DFT results

When a Cu–La defect pair (Cu_i–La_Hf) in monoclinic HfO2 (charge +1, spin 1/2, about C1 symmetry, nucleus: Hf with 7 O at 2.06 to 2.21 Å and 1 Cu at 2.56 Å, 2.56 Å from the atom with the most spin) is calculated with PBEsol on HSE06 geometries (remark: hardly checked against measurements for such a metal; the isotropic part lacks core polarization), the ¹⁷⁷Hf isotropic hyperfine parameter a_iso is -5.33 MHz and the ¹⁷⁷Hf anisotropic hyperfine parameter b (A∥ = a + 2b) is -0.22 MHz.